1. methylated a-SiO2 (SiOCH model) with 2.8 Si-CH3 and 1.4 OH per nm², bis(ethylcyclopentadienyl)ruthenium adsorbed on a full inhibitor layer of pivalic acid (bound by tBuCOOH + OH* → C5H9O2* + H2O; 0.7 per nm²), surface cell area 1.45 nm², p = 10 Pa: transition-state theory on rev-vdW-DF2//r2SCAN+rVV10 (remark: not checked against measurements; one patch of a glass that a learned potential made; the slab may have a lower form; with estimated vibrations) log10 of the equilibrium site occupancy (fraction of sites) by the intact molecule at 250 °C, neglecting reactions -8.6
2. clean tungsten (110) surface, bis(cyclopentadienyl)dihydridomolybdenum adsorbed, surface cell area 1.13 nm², p = 10 Pa: transition-state theory on rev-vdW-DF2//r2SCAN+rVV10 (remark: this method missed its lab check on desorption; the adsorbed molecule has a nearly broken bond) log10 of the equilibrium site occupancy (fraction of sites) by the intact molecule at 250 °C, neglecting reactions 0.0